Computed values

When ZrTaC [P2/m] is calculated with HSE06, the V/N is 15.4 A^3/atom.
When ordered Cd0.2Zn0.8O [I-4] is calculated with r2SCAN+D4, the V/N is 12.5 A^3/atom.
When Zr2Si [P-62m] is calculated with PBEsol, the elastic stiffness constant C33 is 189.5 GPa, the elastic stiffness constant C44 is 83.43 GPa, the VRH Poisson's ratio is 0.272, the longitudinal sound speed in the polycrystalline material is 6.147 km/s, the vt (polycrystal) is 3.439 km/s and the Debye temperature ΘD from the average sound velocity is 425.1 K.
We ran PBEsol on a neutral N vacancy in TaMo2CN2 [P-6m2] (24-atom cell, from the pure elements) and found that its formation enthalpy is 3.64 eV.